Simulation summary

compound; theory; density [g/cm³]; energy above competing phases [meV/atom]; cohesive energy [eV/atom]; experiment
phenakite (beryllium orthosilicate); r2SCAN; 2.97; -15; 6.39; density = 2.98 g/cm³ (phenacite)